DFT results

mTASK predicts that the ordered AlP₀.₂As₀.₂Sb₀.₆(11-20) surface (space group R3m) (film thickness 4.2 Å) has an ionization potential of 5.69 eV.
r2SCAN meta-GGA gives AlB2-type TiB2 (space group P6/mmm) a DOS within ~0.4 eV of EF of 0.136 states/eV per atom.
r2SCAN-L gives the (101) surface of AgF2 (space group I4/mcm) (11.1 Å film) (remark: doubtful: the cells may differ in a second way, such as a distortion that only some of them made, so their differences needn't come from the stated change) a work function Φ of 6.56 eV.
SevenNet-l3i5 (machine-learned potential) predicts that Ni₂RhSc₄ (space group R-3m) has a Hill shear modulus of 20.83 GPa, a modulus of elasticity (Hill average) of 58.09 GPa, a C11 of 118.2 GPa, a C12 of 85.20 GPa, a C13 of 78.12 GPa and a C33 of 107.2 GPa.
r2SCAN meta-GGA gives Au₃Sr (space group R-3m) a DOS within ~0.2 eV of EF of 0.288 states/eV per atom and a ⟨vF⟩ of 8.418 10⁵ m/s.
r2SCAN meta-GGA predicts that In substituting for Cd (site 1 of 2) in Cd2Zn2Se3Te (space group R3m) (1 in 8) has a lattice constant a of 4.267 angstrom, a lattice parameter c of 41.92 angstrom, an average distance from the dopant site to its 4 nearest neighbors of 2.677 angstrom and a ΔV/V (per-atom volumes) of 1.157 %.
DFT (PBEsol) predicts that As substituting for Si in Co3Si (space group I4/mmm) (1 in 8) has a lattice constant a of 3.523 angstrom, a lattice parameter c of 6.659 angstrom, an average distance from the dopant site to its 12 nearest neighbors of 2.471 angstrom and a ΔV/V (per-atom volumes) of 0.588 %.
BEEF-vdW gives the F₄FeMg(0 0 1) surface (space group C2/c) (film thickness 5.3 Å) an electron affinity of 4.59 eV.
r2SCAN meta-GGA gives a neutral He interstitial in LaTiO3 (space group R-3c) (30-atom cell) (remark: doubtful) a DOS within ~0.4 eV of EF of 0.460 states/eV per atom.
r2SCAN meta-GGA gives Al substituting for Pb (AlPb) in O₆PbRa₂Te (space group Fm-3m) (substituted fraction x = 1/4) (remark: doubtful) a ΔE_sub of -0.68 eV.
r2SCAN+rVV10 gives the Al₂BiSb(1 1 0) surface (space group I-42d) (film thickness 8.8 Å) an electron affinity of 3.98 eV.
r2SCAN meta-GGA predicts that Bi substituting for Sb (BiSb) in HgSb₂ (space group P-3m1) (16.7% Bi substitution) has a lattice constant a of 4.303 angstrom, an average distance from the dopant site to its 6 nearest neighbors of 3.144 angstrom and a ΔV/V (per-atom volumes) of 1.758 %.